First-principles data

ZrSnSTeSe2, sheet by SevenNet-l3i5 (machine-learned potential) => E_mix (reference: ZrSnSSe3 and ZrSnSTe3 sheets of the same type) -18.15 meV/atom